Computed values

Task: estimate the r2SCAN result for monoclinic BiIrMo3O12 (#14) (remark: with spin-orbit coupling).
Answer: E_hull (compound itself excluded from the hull) 42 meV/atom

Q: What does r2SCAN give for Si3As2O9 (I-43m)?
A: The total magnetic moment per atom is 0.00 μ_B/atom.